Computed values

| formula | symmetry | system | functional | result |
|---|---|---|---|---|
| ZrTeS4 | Pmn21 | As substituting for S (site 1 of 4), 1 in 16 | r2SCAN+D3(BJ) | ΔE$_{sub}$ 2.35 eV |
| Sc3Cu2Ga9 | C2/m | Hf substituting for Sc (next to 2 Cu and 10 Ga), 1 in 6 | r²SCAN | ΔE$_{sub}$ 0.84 eV |
| CsRbAg$_6$Te$_4$ | C2/m | - | r²SCAN | electron effective mass m* 0.69 m0 |
| BaMnS$_2$O$_8$ | P321 | neutral Mn self-interstitial, 36-atom supercell | r²SCAN | total magnetic moment per cell 18 μB; maximum local spin moment 4.193 μB |